When monoclinic MgHg₂SeTe₂ [Cm] is calculated with HSE, the calculated smallest direct gap is 0.811 eV.